First-principles data

r2SCAN+rVV10 run on CoPt6Sn (space group P4/mmm), C_i^{×} center, 32-atom host supercell, chemical potentials taken from the elemental phases (remark: doubtful: it includes the strain energy of another functional's geometry) finished: formation energy = 2.60 eV